DFT results

At the r2SCAN ΔSCF on HSE06 geometries level, a Si atom (bonded to 1 H at 1.45 Å and 3 O at 1.61 to 1.71 Å; bonded to the added H; 1.2 Å into the amorphous SiO2 from the SiO2/Hf0.5Zr0.5O2 interface nearest the channel's lower face) at interstitial H (charge -1; 2.2 Å into the amorphous SiO2 from the SiO2/Hf0.5Zr0.5O2 interface nearest the channel's lower face) in a stack of Hf₀.₅Zr₀.₅O₂/SiO₂ (IL)/Si(001) (remark: atoms' shifts narrowly missed their lab check; one small model of the interface; the frozen core made Si's shifts 12% too large in test molecules) shows a Si 2p core-level shift (CLS) referenced to the same atom in the defect-free cell of -1.12 eV.
At the HSE06 ΔSCF level, a Si atom (bonded to 4 Si at 2.34 to 2.37 Å; 2.6 Å from the defect's centre; 7.5 Å into the Si from the other interface) at interstitial H (charge -1; 7.9 Å into the Si from the interface) in a stack of Si₄O₅N₂ on (001)-oriented Si (remark: atoms' shifts narrowly missed their lab check; one small model of the interface; the frozen core made Si's shifts 12% too large in test molecules) shows a Si 2p core-level shift (CLS) referenced to the same atom in the defect-free cell of -0.62 eV.
At the PBEsol ΔSCF on HSE06 geometries level, a Si atom (bonded to 3 O at 1.65 to 1.72 Å; 1.5 Å from the defect's centre; 5.5 Å into the amorphous SiO2 from the interface) at an O vacancy (charge 0; 4.6 Å into the amorphous SiO2 from the interface) in a stack of SiO2 on 4H-SiC(1-100) (remark: atoms' shifts narrowly missed their lab check; one small model of the interface; the frozen core made Si's shifts 12% too large in test molecules) shows a Si 2p core-level shift (CLS) referenced to the same atom in the defect-free cell of -0.94 eV, an initial-state component of the Si 2p CLS vs. the same atom in the defect-free cell of -0.05 eV and a Si 2p chemical shift due to final-state effects, relative to the same atom in the defect-free system of -0.89 eV.
At the r2SCAN ΔSCF on HSE06 geometries level, a Si atom (bonded to 1 H at 1.57 Å, 2 O at 1.61 to 1.67 Å and 1 Zr at 2.83 Å; bonded to the added H; 0.2 Å into the amorphous SiO2 from the interface) at an O vacancy with added H (charge -1; 0.3 Å into the amorphous SiO2 from the interface) in a stack of orthorhombic Hf0.5Zr0.5O2(100) on amorphous SiO2 (remark: atoms' shifts narrowly missed their lab check; one small model of the interface; the alloy is an ordered stand-in; atoms move off their sites; the frozen core made Si's shifts 12% too large in test molecules) shows a Si 2p core-level shift (CLS) referenced to the same atom in the defect-free cell of -2.28 eV.
According to PBEsol ΔSCF on HSE06 geometries, a Si atom (bonded to 4 Si at 2.34 to 2.58 Å; 2.1 Å from the defect's centre; 6.3 Å into the Si from the interface) at a Si vacancy (charge -1; spin moment 1 μB; 7.7 Å into the Si from the interface) in a stack of SiO2 on Si(001) under 1.5% biaxial compression (remark: atoms' shifts narrowly missed their lab check; one small model of the interface; the mean of any spin-split line; the frozen core made Si's shifts 12% too large in test molecules; not converged with the cell's size) has a silicon 2p core-electron binding energy relative to its average inside the Si with the defect absent of -0.59 eV.
At the PBEsol ΔSCF on HSE06 geometries level, a Si atom (bonded to 2 O at 1.60 to 1.62 Å, 1 Cl at 2.03 Å and 1 Si at 2.32 Å; bonded to the added Cl; 1.3 Å into the amorphous SiO2 from the interface) at a Si dangling bond (backed by two O and one Si) with added Cl (charge 0; 1.8 Å into the amorphous SiO2 from the interface) in a stack of SiO₂ on Si₀.₇₅Ge₀.₂₅(110) biaxially strained to the Si lattice constant (remark: atoms' shifts narrowly missed their lab check; one small model of the interface; the frozen core made Si's shifts 12% too large in test molecules) shows a Si 2p core-level shift (CLS) referenced to the same atom in the defect-free cell of 0.57 eV, an initial-state component of the Si 2p CLS vs. the same atom in the defect-free cell of 0.61 eV and a Si 2p chemical shift due to final-state effects, relative to the same atom in the defect-free system of -0.04 eV.
At the PBEsol ΔSCF on r2SCAN geometries level, a N_O-Si_Y pair in bixbyite yttrium oxide (charge -2, on the Y site with 6 O at 2.25 to 2.33 Å, atom: Si with 1 N at 1.72 Å, 2 O at 1.73 to 1.75 Å and 3 Y at 2.88 to 3.00 Å, part of the defect) (remark: such values missed their lab check; the frozen core may make Si's shifts 10 to 20% too large) shows a Si 2p XPS chemical shift vs. Si on the Y site (q = +1) of -2.64 eV.
According to PBEsol ΔSCF on HSE06 geometries, a Si atom (bonded to 1 O at 1.72 Å and 2 Si at 2.40 to 2.42 Å; 2.1 Å from the defect's centre; 0.3 Å into the Si from the interface) at an O vacancy with added 2 H (charge +2; 1.4 Å into the amorphous HfO2 from the interface) in a stack of HfO₂ on (001)-oriented Si (remark: atoms' shifts narrowly missed their lab check; one small model of the interface; the passivant doesn't stay bonded at the defect; the frozen core made Si's shifts 12% too large in test molecules) has a Si 2p core-level shift (CLS) referenced to the same atom in the defect-free cell of -0.49 eV, an initial-state component of the Si 2p CLS vs. the same atom in the defect-free cell of -0.04 eV and a Si 2p chemical shift due to final-state effects, relative to the same atom in the defect-free system of -0.45 eV.
At the PBEsol ΔSCF on HSE06 geometries level, a Si atom (bonded to 1 O at 1.62 Å and 3 N at 1.68 to 1.77 Å; bonded to the added O; 2.2 Å into the amorphous Si3N4 from the interface) at interstitial O (charge 0; 2.4 Å into the amorphous Si3N4 from the interface) in a stack of SiO2 on Si3N4 (remark: atoms' shifts narrowly missed their lab check; one small model of the interface; atoms move off their sites; the frozen core made Si's shifts 12% too large in test molecules) shows a Si 2p core-level shift (CLS) referenced to the same atom in the defect-free cell of -0.39 eV, an initial-state component of the Si 2p CLS vs. the same atom in the defect-free cell of -0.73 eV and a Si 2p chemical shift due to final-state effects, relative to the same atom in the defect-free system of 0.34 eV.
At the PBEsol ΔSCF on HSE06 geometries level, a Si atom (bonded to 1 H at 1.48 Å and 3 O at 1.62 to 1.63 Å; 2.6 Å from the defect's centre; 2.3 Å into the amorphous SiO2 from the interface at the Ga face (0001) of GaN) at an O vacancy (charge +2; 2.5 Å into the amorphous SiO2 from the interface at the Ga face (0001) of GaN) in a stack of SiO₂/GaN stack with interfaces on the polar GaN faces (remark: atoms' shifts narrowly missed their lab check; one small model of the interface; a bond of the stack has broken; this charge may be bound only by the small cell; the frozen core made Si's shifts 12% too large in test molecules) shows an EB − ⟨EB⟩ for Si 2p (average taken inside the amorphous SiO₂ without the defect) of -0.31 eV, an initial-state part of ΔEB(Si 2p) w.r.t. the mean EB of interior sites in amorphous SiO₂ with the defect absent of 0.07 eV and a total minus initial-state Si 2p BE shift, both measured from the mean line inside the amorphous SiO₂ with the defect absent of -0.38 eV.
According to PBEsol ΔSCF on r2SCAN geometries, a Si_Al-Y_Al pair in AlN (aluminum nitride) (charge -1, atom: Si with 4 N at 1.80 to 2.26 Å and 1 Al at 2.57 Å, part of the defect) (remark: such values missed their lab check; the frozen core may make Si's shifts 10 to 20% too large) has a Si 2p XPS chemical shift vs. Si on the Al site (q = +1) of -2.52 eV.
At the PBEsol ΔSCF on HSE06 geometries level, a Si atom (bonded to 2 Si at 2.36 to 2.37 Å and 1 Ge at 2.56 Å; 2.0 Å from the defect's centre; 0.8 Å into the Si from the interface) at a Ge vacancy (charge 0; 0.7 Å into the Si0.5Ge0.5 from the interface) in a stack of pseudomorphic Si0.5Ge0.5 on Si(001) (remark: atoms' shifts narrowly missed their lab check; one small model of the interface; includes a wider rearrangement of the stack; atoms move off their sites; the frozen core made Si's shifts 12% too large in test molecules; includes this model's interface dipole) shows a ΔEB(Si 2p) with respect to the mean EB inside the Si₀.₅Ge₀.₅ without the defect of -0.07 eV, a silicon 2p chemical shift excluding final-state screening, referred to the average photoemission line inside the Si₀.₅Ge₀.₅ without the defect of 0.37 eV and a screening part of ΔBE(Si 2p) vs. avg. BE inside defect-free Si₀.₅Ge₀.₅ of -0.44 eV.
According to r2SCAN ΔSCF on HSE06 geometries, a Si atom (bonded to 3 O at 1.69 to 1.75 Å and 1 Hf at 2.69 Å; 1.4 Å from the defect's centre; 0.6 Å into the amorphous SiO2 from the interface) at an O vacancy (charge -1; spin moment 1 μB; 0.6 Å into the amorphous SiO2 from the interface) in a stack of m-HfO₂(001)/a-SiO₂ heterostructure (remark: atoms' shifts narrowly missed their lab check; one small model of the interface; the mean of any spin-split line; the frozen core made Si's shifts 12% too large in test molecules) has a Si 2p core-level shift (CLS) referenced to the same atom in the defect-free cell of -1.75 eV.
At the PBEsol ΔSCF on r2SCAN geometries level, vanadium substituting for Si paired with a C self-interstitial in 4H-silicon carbide (4H polytype, charge +3, on the Si site with 4 C at 1.88 to 1.89 Å, atom: Si with 4 C at 1.83 to 2.31 Å and 1 V at 2.55 Å, 2.6 Å from the defect) (remark: such values missed their lab check; the frozen core may make Si's shifts 10 to 20% too large) shows a Si 2p XPS chemical shift vs. the equivalent site in the defect-free crystal of 1.80 eV and a Si 2p binding energy minus its site-averaged value in the defect-free lattice of 1.82 eV.
At the r2SCAN ΔSCF on HSE06 geometries level, a Si atom (bonded to 1 O at 1.68 Å and 3 Si at 2.39 to 2.49 Å; 1.3 Å from the defect's centre; 0.3 Å into the Si from the Si/SiO2 interface at the channel's upper face) at an O vacancy (charge 0; 0.1 Å into the amorphous SiO2 from the Si/SiO2 interface at the channel's upper face) in a stack of HfO2/SiO2 on Si(001) (remark: atoms' shifts narrowly missed their lab check; one small model of the interface; the frozen core made Si's shifts 12% too large in test molecules) shows a Si 2p core-level shift (CLS) referenced to the same atom in the defect-free cell of -0.69 eV.
According to r2SCAN ΔSCF on HSE06 geometries, a Si atom (bonded to 4 Si at 2.35 to 2.37 Å; 4.1 Å from the defect's centre; 8.6 Å into the Si from the interface) at interstitial H (charge +1; 7.8 Å into the Si from the interface) in a stack of Al2O3 on Si(001) (remark: atoms' shifts narrowly missed their lab check; one small model of the interface; the frozen core made Si's shifts 12% too large in test molecules) has a Si 2p core-level shift (CLS) referenced to the same atom in the defect-free cell of 0.36 eV.